Calculated properties

1. InAlP2 (P-4m2) with Ge on 3.12% of the In sites (3.4×10²⁰ cm⁻³), ordered alloy, periodic array of neutral dopants, at the undoped r2SCAN lattice, no spin-orbit coupling: LAK on r2SCAN geometries (remark: not checked against measurements; other states lie between the host-like edges) calculated change in the band gap on doping (between the host-like band edges) -0.021 eV
2. a shorted capacitor of polar (Pca21) Hf0.5Zr0.5O2 (001) between TaN(110) electrodes, 8 cation planes thick, ordered alloy, rock-salt TaN strained to fit the film, abrupt single-domain model, polarization counted from cubic fluorite: LDA on r2SCAN+rVV10 geometries (remark: the same calculation in r2SCAN+rVV10 missed its lab check; includes any change in the interface's bonding) change in the electron barrier on polarization switching (pointing away from the electrode minus toward it) 0.74 eV